Simulation summary

formula  theory  remark  result  measured
TaAs₂ (101̄)/hexagonal CuI (101̄0) Schottky contact  r2SCAN+rVV10 with HSE06 band edges  this method failed a lab check: a barrier's change between two metals on one substrate  φ_Bn 2.14 eV; φ_Bp 0.458 eV  -
Au (111)/Pb-terminated PbTiO₃ (100) stack  r2SCAN+rVV10 with HSE06 band edges  -  φ_Bn 2.11 eV  -
V₈N (100)/GaSb (110) Schottky contact  r2SCAN+rVV10 with HSE06 band edges  this method failed a lab check: a barrier's change between two metals on one substrate  φ_Bn 0.276 eV; φ_Bp 0.338 eV  -
NiB (111)/AlN (101̄0) Schottky contact  r2SCAN+rVV10 with HSE06 band edges  this method failed a lab check: a barrier's change between two metals on one substrate  φ_Bn 2.87 eV; φ_Bp 2.77 eV  -
P21/m MoTe2(001) on F-43m BeTe(110)  r2SCAN+rVV10 with HSE06 band edges  this method failed a lab check: a barrier's change between two metals on one substrate  φ_Bn 1.59 eV; φ_Bp 0.795 eV  -
Al/Si (110)  r2SCAN with HSE06 band edges  -  φ_Bn 0.592 eV; φ_Bp 0.527 eV  Al on Si: Schottky barrier for electrons = 0.71 eV (film, (111) face, epitaxial Al, same for type-A and type-B, current-voltage), Schottky barrier for holes = 0.6 eV (p-type, approximate value)
Pbcn Mo2C(010) on I41/amd TiO2(101)  r2SCAN+rVV10 with HSE06 band edges  this method failed a lab check: a barrier's change between two metals on one substrate  φ_Bn 0.216 eV; φ_Bp 3.38 eV  -
Rh2Si on ZnS(001)  r2SCAN with HSE06 band edges  this method failed a lab check: a barrier's change between two contacts on one III–V crystal; this method failed a lab check: a barrier's change between two nitrides or other such compounds on Si or Ge  φ_Bn 1.37 eV; φ_Bp 1.99 eV  -
SrNbO₃ (010)/SrTiO₃ (100) Schottky contact  r2SCAN+rVV10 with HSE06 band edges  this method failed a lab check: a barrier's change between two metals on one substrate  φ_Bn 0.191 eV; φ_Bp 3.14 eV  -
a-BaO/GaN gate stack  r2SCAN with hybrid band edges  a learned potential made the glass; this method failed a lab check: barrier for electrons  ΔE_c (insulator minus the semiconductor) 0.654 eV  -
Fm-3m Au(111) on Pna21 MgGeN2(100)  r2SCAN+rVV10 with HSE06 band edges  this method failed a lab check: a barrier's change between two metals on one substrate  φ_Bn 2.29 eV; φ_Bp 1.88 eV  -
Al (100)/MgO (100) Schottky contact  r2SCAN+rVV10 with HSE06 band edges  this method failed a lab check: a barrier's change between two metals on one substrate  φ_Bn 3.49 eV; φ_Bp 3.21 eV  -
Ag (100)/SrS (100) Schottky contact  r2SCAN+rVV10 with HSE06 band edges  this method failed a lab check: a barrier's change between two metals on one substrate  φ_Bn 1.07 eV; φ_Bp 2.35 eV  -
Ir₂P (111)/AlN (101̄0) Schottky contact, lattice match 2  r2SCAN+rVV10 with HSE06 band edges  this method failed a lab check: a barrier's change between two metals on one substrate  φ_Bn 3.29 eV; φ_Bp 2.35 eV  -
CoSi₂ (111)/AlN (0001)A Schottky contact, lattice match 3  r2SCAN+rVV10 with HSE06 band edges  this method failed a lab check: a barrier's change between two metals on one substrate  φ_Bn 2.57 eV; φ_Bp 3.07 eV  -
Bi (0001)/1L-PdSe₂ contact  r2SCAN+rVV10 with HSE06 band edges  this method failed a lab check: a barrier's change between two contacts, against spectra  φ_Bn 0.727 eV; φ_Bp 1.52 eV  -